compound	space group	case	functional	remark	surface energy per unit area [J/m^2]	lab value
cubic sodium bismuthide	-	(110)-oriented surface, thickness t = 13.4 Å	PBE	doubtful: it includes the strain energy of another functional's geometry	0.4	-
Hf2GeSi3	C2	(100) surface, 6.6 Å film	PBEsol	-	1.9	-
trigonal GaAlN$_2$ (gallium aluminum nitride)	P3m1	(11-20)-oriented surface, thickness t = 4.8 Å	PET-OMat-S (machine-learned potential)	-	2.0	-
ZrCoH3	Cmcm	(010) surface, 10.3 Å film	PET-OMat-S (machine-learned potential)	-	1.8	-
4H hexagonal elemental silver	-	(0001)-oriented surface, thickness t = 7.0 Å	SCC-DFTB (tight binding)	-	1.1	Ag (Fm-3m): mean surface energy = 1.14 J/m²
antifluorite Li2Se	Fm-3m	(111) surface, 10.3 Å film	LDA	-	0.4	-
hexagonal vanadium monoselenide (VSe)	P6$_3$/mmc	(10-10)-oriented surface, thickness t = 6.3 Å	PBEsol	-	0.7	-
zinc-blende CuCl	F-43m	(110) surface, 7.7 Å film	LDA	doubtful: it includes the strain energy of another functional's geometry	0.2	-
alpha-rhodium sesquioxide	-	(0001)-oriented surface, thickness t = 18.7 Å	PBE	-	1.2	-
rhombohedral Pb$_2$STe	R-3m	(11-20)-oriented surface, thickness t = 8.7 Å	SevenNet-l3i5 (machine-learned potential)	-	0.2	-
hexagonal TaNbN$_2$ (tantalum niobium nitride)	P-6m2	(11-20)-oriented surface, thickness t = 4.4 Å	LDA	doubtful: it includes the strain energy of another functional's geometry	3.8	-
rhombohedral silver chromium disulfide (AgCrS$_2$)	R3m	(11-20)-oriented surface, thickness t = 6.9 Å	SevenNet-l3i5 (machine-learned potential)	-	0.5	-
tetragonal scandium tantalate (ScTaO$_4$)	I4$_1$md	(110)-oriented surface, thickness t = 4.8 Å	PBEsol	-	1.1	-
high-temperature barium germanate	-	(001)-oriented surface, thickness t = 6.4 Å	PBEsol	-	0.4	-
monoclinic AuLiTe$_4$ (gold lithium telluride)	P2/c	(010)-oriented surface, thickness t = 13.1 Å	PBEsol	-	0.3	-
monoclinic BaNi$_2$As$_2$ (barium nickel arsenide)	C2/m	(010)-oriented surface, thickness t = 8.4 Å	PBE	-	0.6	-